First-principles data

Ag<sub>3</sub>AsLi<sub>3</sub>P (P3m1, no. 156) by MACE-MPA-0 (machine-learned potential) -> formation energy from the elements -0.31 eV atom⁻¹
ordered W<sub>0.5</sub>Mo<sub>0.5</sub>GeSi (P4mm, no. 99), +1% uniaxial strain along [110] by GGA-PBE -> DOS near E<sub>F</sub> (about ±0.2 eV) 0.154 states/eV per atom, E<sub>strain</sub> 1.671 meV atom⁻¹, tension-positive uniaxial stress 3.766 GPa
CCo<sub>2</sub>FeSn (P4/mmm, no. 123), +1.5% biaxial strain in the (001) plane, other dimensions held by GGA-PBE (remark: doubtful) -> spin polarization near the Fermi level -13.44 %
ordered Sn<sub>0.5</sub>Ge<sub>0.5</sub> (P6<sub>3</sub>mc, no. 186) by rev-vdW-DF2 (remark: doubtful: it includes the strain energy of another functional's geometry) -> energy difference ΔE with respect to the I-4m2 phase -89.05 meV atom⁻¹
Sn2Ge2Se3Te (Pm) by HSE06@PBE -> theoretical bandgap energy 0.99 eV
C<sub>3</sub>GeSi<sub>3</sub>Sn (C2, no. 5), +4.5% biaxial strain in the (001) plane by optB88-vdW (remark: doubtful) -> reciprocal of the direction-averaged inverse hole effective mass 0.522 m0
InLu<sub>2</sub>Ni<sub>2</sub> (P4/mbm, no. 127) by GGA-PBE -> volume 18.9 Å^3/atom
ordered Si<sub>0.5</sub>Ge<sub>0.25</sub>Sn<sub>0.25</sub> (P-4m2, no. 115), -2.4% biaxial strain in the (001) plane by GFN1-xTB (tight binding) -> lowest optical phonon frequency at Γ (imaginary shown as negative) 35.75 1/cm
Al<sub>6</sub>TaTi (P4/mmm, no. 123), -0.5% biaxial strain in the (001) plane by GGA-PBE -> DOS near E<sub>F</sub> (about ±0.2 eV) 0.273 states/eV per atom, E<sub>strain</sub> 0.815 meV atom⁻¹, mean in-plane stress σ<sub>∥</sub> (positive = tensile) -1.532 GPa
ordered Sn<sub>0.25</sub>Ge<sub>0.25</sub>Si<sub>0.5</sub>O<sub>2</sub> (P3, no. 143), at 8 GPa by r²SCAN (remark: doubtful) -> reciprocal of the direction-averaged inverse hole effective mass 1.075 m0
Hf2ZrSnO8 (I-42m) by PET-MAD-S 1.6 (machine-learned potential) -> volume 11.3 Å^3/atom
C<sub>2</sub>SiTi (P3m1, no. 156) by GGA-PBE -> theoretical direct gap E<sub>g</sub>,dir 1.084 eV